Computed values

[MACE-MPA-0 (machine-learned potential)] wurtzite AlN [P63mc], (11-20) surface, 4.7 Å film: surface energy = 2.23 J/m2
[r²SCAN] Co3Ni2Si10 [C2/m]: formation energy = -0.43 eV/atom
[GGA-PBE] Ba3P4 [Fdd2], (010) slab, film thickness 9.2 Å: electron affinity = 2.16 eV
[GGA-PBE] TaNb2CN2 [Immm], (010) slab, film thickness 8.8 Å (remark: doubtful: it includes the strain energy of another functional's geometry): surface energy = 1.12 J/m2
[HSE] MgZn2Te3, (100)-oriented film, thickness ≈ 11 Å, indexed as {110} in the underlying cubic cell: calculated smallest direct gap = 2.851 eV
[HSE] TiPtSi [F-43m]: calculated widest gap near the Fermi level = 1.681 eV, calculated gap between filled and empty levels = 1.681 eV
[LDA] 15R-ZnS, (11-20) slab, film thickness 3.8 Å: ionization energy = 6.20 eV; vs experiment: ZnS (phase not stated): ionisation energy 7.5 eV (photothreshold)
[PET-OMat-S (machine-learned potential)] InB3P2Sb2 [R3m]: volume = 18.4 Å³/atom
[GGA-PBE] B2AlN3 [I-4m2], (100) slab, film thickness 5.4 Å: electron affinity = 3.57 eV
[GGA-PBE] MoSi2-type Ti2Zn [I4/mmm], (110) slab, film thickness 8.5 Å: work function = 4.22 eV
[GGA-PBE] Al4AsP2Sb [Pmm2]: volume = 23.6 Å³/atom
[HSE06@PBE] beta-Ga2O3 [C2/m], (100) slab, film thickness 11.9 Å: calculated smallest direct gap = 3.968 eV; vs experiment: bulk Ga2O3 (β, C2/m): smallest direct gap 4.9 eV (ARPES)
[PBE+D3] ordered AlAs0.5Sb0.5 [P1], As-site Si (Si_{As}) (site 3 of 3), sublattice concentration 1/6 (remark: doubtful: it includes the strain energy of another functional's geometry): substitution energy = 1.59 eV
[GGA-PBEsol] S-phase MgCuAl2, (001) slab, film thickness 7.0 Å: mean distance to the nearest neighbour = 2.480 Å, distance between the film's outermost nuclei = 6.046 Å, shortest distance between two atoms = 2.413 Å
[SCAN] BN [P-6m2] (remark: doubtful: it includes the strain energy of another functional's geometry): formation energy = -1.45 eV/atom; vs experiment: BN (hexagonal, P63/mmc): formation enthalpy -254.4 kJ/mol (298 K)
[GGA-PBE] Na4ZrCO6 [C2], (100) slab, film thickness 14.0 Å: electron affinity = 1.54 eV
[GGA-PBE] Al: bulk modulus = 77 GPa; vs experiment: bulk modulus 70 GPa (approximate)
[GGA-PBE] ZrNbCN [P3m1], (11-20) surface, 4.7 Å film: density of states within about 0.2 eV of the Fermi level = 0.746 states/eV per atom
[GGA-PBEsol] CuSe [P63/mmc]: volume = 17.0 Å³/atom
[GGA-PBE] wurtzite CdSe [P63mc], (11-20) surface, 8.6 Å film: ionization energy = 5.80 eV; vs experiment: CdSe (wurtzite, P63mc): ionisation energy 6.5 eV
[rVV10] WMoSTe3 [P3m1], Mo-site Bi (Bi_{Mo}), sublattice concentration 1/4: net spin moment of the cell = 1.048 μB, largest spin moment on one atom = 0.104 μB
[rVV10] ZrTiP2Cl2 [Pm]: mean electron effective mass = 1.55 m_e
[GGA-PBE] TiTaSi4, (110)-oriented film, roughly 8 angstroms thick, using the ordered phase's crystallographic axes: density of states within about 0.2 eV of the Fermi level = 0.532 states/eV per atom
[PET-OMat-S (machine-learned potential)] In4P2AsSb [Pmm2]: bulk modulus = 48 GPa
[PBE+D3(BJ)] SnSeS [P1], two-dimensional (2D) nanosheet, layer count 2: calculated smallest direct gap = 1.079 eV
[GGA-PBEsol] In4Ga2P3Sb3 [P3m1], Ga-site Ti (Ti_{Ga}) (next to 4 P), dopant: Ti, 25%: net spin moment of the cell = 1.048 μB, largest spin moment on one atom = 0.715 μB
[GGA-PBE] cubic double perovskite Cs2AgInBr6 (remark: doubtful: the cell is unstable against strain in DFT): elastic constant C11 = 8.48 GPa, elastic constant C12 = 28.32 GPa, elastic constant C44 = 9.10 GPa
[GGA-PBEsol] Al5GaPN5 [Cm]: density = 3.548 g/cm³, mean distance to the nearest neighbour = 1.934 Å, lattice constant a = 5.566 Å, lattice constant b = 9.742 Å, lattice constant c = 5.580 Å, β of the conventional cell = 109.0 °
[PET-OMAD-S (machine-learned potential)] ReSb4 [P-1], (010) slab, film thickness 19.4 Å: surface energy = 0.61 J/m2
[LDA] ordered PbSe0.2Te0.8 [I4/mmm], neutral antisite Pb on the Te sublattice (Pb_{Te}) (site 1 of 2), 30-atom host supercell: calculated gap between filled and empty levels = 0.000 eV
[GGA-PBE] HfCoNiSi2 [I-4m2], neutral Hf vacancy, 25-atom cell, from the pure elements (remark: doubtful: it includes the strain energy of another functional's geometry): formation energy = 3.69 eV
[GGA-PBEsol] MoRu [P-6m2], Mo-site W (W_{Mo}), sublattice concentration 1/18: substitution energy = 0.04 eV